1. cesium lead bromide (I4/mcm), +1.6% biaxial (110) strain at constant perpendicular cell length: LDA energy relative to the unstrained cell 3.734 meV/atom, mean in-plane stress, positive in tension 0.976 GPa
2. PbCd2S3 (Imm2), +4.5% uniaxial strain along [001]: PBEsol energy relative to the unstrained cell 2.939 meV/atom, uniaxial stress, positive in tension 0.838 GPa
3. FeB-type TiSi (Pnma), +1% biaxial strain in the (001) plane, other dimensions held: SevenNet-l3i5 (machine-learned potential) energy relative to the unstrained cell 3.211 meV/atom, mean in-plane stress, positive in tension 3.362 GPa
4. double perovskite tricalcium tungstate, +2.4% biaxial (100) strain at constant perpendicular cell length: PBEsol energy relative to the unstrained cell 13.09 meV/atom, mean in-plane stress, positive in tension 6.493 GPa